According to GGA-PBEsol, ordered Sc0.5In0.5N (P4/mmm, no. 123) has a mean electron mass of 0.12 electron masses.
According to GGA-PBE, BiSb3S2Te4 (Cm, no. 8) has a mean electron mass of 0.14 electron masses.
According to rSCAN, ZnIn2Te2Se2 (Fmm2, no. 42) (remark: doubtful) has a mean electron mass of 0.20 electron masses.
According to PBE+D3(BJ), an ultrathin sheet of PbTiCl6 (R3, no. 146) (1 monolayer) (remark: doubtful) has a mean electron mass of 4.55 electron masses.
At the GGA-PBE level, Cd2HgZn2Te5 (Cm) shows a mean electron mass of 0.04 electron masses.
According to PBE+D3(BJ), Bi4I3Br (Cm) has a mean electron mass of 0.16 electron masses.
According to PBE+D3(BJ), a sheet of BiSbSeTe2 (C2/m) (1 layer) has a mean electron mass of 0.10 electron masses.
According to PBE+D3(BJ), an ultrathin sheet of MoSeTe (Pmma, no. 51) (2-layer slab) has a mean electron mass of 0.68 electron masses.
At the rev-vdW-DF2 level, an ultrathin sheet of rhombohedral BN (2-layer slab) shows a mean electron mass of 0.94 electron masses.
According to GGA-PBEsol, Ca4Se3O (Pm-3m, no. 221) has a mean electron mass of 0.38 electron masses.
At the PBE+D3(BJ) level, Al2InGa9Se3S9 (P31m) (remark: doubtful) shows a mean electron mass of 0.20 electron masses.
According to r²SCAN+D3(BJ), CdZnCl4 (C2/m) has a mean electron mass of 0.39 electron masses.
At the GGA-PBEsol level, ScTaO4 (C2/m, no. 12) shows a mean electron mass of 0.93 electron masses.
At the GGA-PBE level, Mg4S3Te (Amm2) shows a mean electron mass of 0.26 electron masses.
At the PBE+D3(BJ) level, an ultrathin sheet of Sb2Te3 (R-3m, no. 166) (1 monolayer) shows a mean electron mass of 0.10 electron masses.
According to r2SCAN meta-GGA, Ga4AlSb3As2 (Imm2) has a mean electron mass of 0.04 electron masses.